First-principles data

| formula | system | theory | remark | result |
|---|---|---|---|---|
| amorphous Ga-Zn oxide (Ga:Zn = 1:2) | O atom (neighbours Ga at 1.86 Å (which has 4 O), Zn at 1.88 Å (4 O), Zn at 2.00 Å (4 O)), defect-free, quenched sample 2, 1 eV broadening, energy scale calibrated to ZnO's measured peak | LAK with a full core hole on r2SCAN geometries | not checked against measurements; a learned potential made the glass | peak absorption cross section at the oxygen K edge (1st peak out of 2) 1.04 Mb; σ_abs at O K-edge peak 2 of 2 0.42 Mb |
| amorphous oxide with a metal composition of In:Ga:Zn = 1:4:1 | O atom (neighbours Ga at 1.90 Å (which has 4 O), Ga at 1.93 Å (4 O), Ga at 1.94 Å (5 O)), quenched structure 7, no defects, broadening of 1 eV, energy axis shifted so the ZnO peak matches experiment | r2SCAN with half a core hole | not checked against measurements; a learned potential made the glass | peak absorption cross section at the oxygen K edge (1st peak out of 2) 1.19 Mb; σ_abs at O K-edge peak 2 of 2 0.70 Mb |
| amorphous oxide with a metal composition of In:Ga:Zn = 1:1:2 | O atom (neighbours Zn at 1.91 Å (which has 4 O), Zn at 2.02 Å (4 O), Zn at 2.03 Å (4 O), In at 2.19 Å (5 O)), quenched structure 8, no defects, broadening of 1 eV, energy axis shifted so the ZnO peak matches experiment | r2SCAN with half a core hole | not checked against measurements; a learned potential made the glass | peak absorption cross section at the oxygen K edge (1st peak out of 4) 0.90 Mb; σ_abs at O K-edge peak 2 of 4 1.19 Mb; peak absorption cross section σ_peak at the oxygen K edge (3rd peak out of 4) 0.45 Mb; O K-edge absorption cross section at the 4th of 4 peaks 0.42 Mb |
| amorphous oxide with a metal composition of In:Ga:Zn = 2:3:1 | O atom (neighbours Zn at 1.89 Å (which has 4 O), In at 2.04 Å (4 O), In at 2.20 Å (6 O)), quenched structure 3, no defects, broadening of 1 eV, energy axis shifted so the ZnO peak matches experiment | LAK with a full core hole on r2SCAN geometries | not checked against measurements; a learned potential made the glass | peak absorption cross section at the oxygen K edge (1st peak out of 3) 0.80 Mb; σ_abs at O K-edge peak 2 of 3 0.58 Mb; peak absorption cross section σ_peak at the oxygen K edge (3rd peak out of 3) 0.62 Mb |